{"compound": "activated complex in the gas-phase protolytic reaction between TaBr₃Cl₂ and HCl that yields TaBr₂Cl₃ and HBr", "system": "singlet path", "method": "ωB97X-D3(BJ)", "H-Br distance (forming bond) [Å]": 1.66, "Mayer bond order of the incipient H···Br bond": 0.51}
{"compound": "activated complex in the gas-phase protolytic reaction between MoBr₄ and HCOOH that yields Mo(HCOO)Br₃ and HBr", "system": "triplet path", "method": "ωB97X-D3(BJ)", "H-Br distance (forming bond) [Å]": 1.43, "Mayer bond order of the incipient H···Br bond": 0.93}